Formula, Symmetry, Theory, Remark, Result
EuCdO2, R-3m, r2SCAN+U, -, total-energy difference between valence configurations (trivalent minus divalent) 0.30 eV per ion; divalent-to-trivalent volume collapse -10.0 %
magnesium carbodiimide (MgCN2), R-3m, DFT-r2SCAN, -, magnetic moment per atom 0.00 μB per atom
ZnCsSb2, I4/mmm, "the learned potential PET-MAD, at its own relaxed structure and not DFT's", -, average atomic volume at the MLIP-relaxed geometry 34.47 Å^3/atom; formation energy E_f from a purely MLIP-based relaxation -0.349 eV atom⁻¹; energy above the convex hull after relaxation with a machine-learned potential alone 57 meV atom⁻¹
TaMn7O12, Im-3, DFT-r2SCAN, the magnetic order is undecided, maximum local magnetic moment 4.00 μ_B; saturation magnetization 0.00 T; absolute spin polarisation at the Fermi level 100 %; magnetic energy difference ΔE = E_other − E_FM (lowest-energy other order) -25 meV per magnetic atom
TaAlEu2O6, Fm-3m, DFT-PBE, -, computed VBM–CBM gap 0.18 eV
VBeKO4, I-4, DFT-r2SCAN, -, computed lowest direct bandgap 3.92 eV
InI2Br, C2/m, r2SCAN+rVV10, -, ρ 4.37 g/cc; signed distance to the hull of all other phases (positive above) 73 meV atom⁻¹; atomization energy per atom 2.40 eV atom⁻¹
Be2Li11N5, R3m, DFT-HSE06, -, computed lowest direct bandgap 2.65 eV